Computed values

Cmcm InBr(010) on P4/nmm SrTiN2(001); r2SCAN+rVV10 with HSE06 band edges; valence band discontinuity ΔEv (positive if higher in the film): -0.28 eV; conduction band discontinuity ΔEc (positive if higher in the film): -0.89 eV